- amorphous In-Zn oxide (In:Zn = 1:2), Zn atom (bonded to 4 O; to 5 O without the defect; 3.75 Å from the defect) at an O vacancy holding one H (charge -1; as H on metal; the missing O was bonded to 2 In and 2 Zn; nearest metals Zn at 1.9 Å, In at 2.1 Å, In at 2.3 Å, Zn at 2.7 Å and Zn at 3.2 Å): r2SCAN (remark: such values missed their lab check; a learned potential made the glass; it may ionize in a larger cell; metals trap two of the electrons, and in HSE06 such forms are almost never as stable as charge +1) C_Q(⁶⁷Zn) 23.0 MHz, electric-field-gradient (EFG) asymmetry η 0.84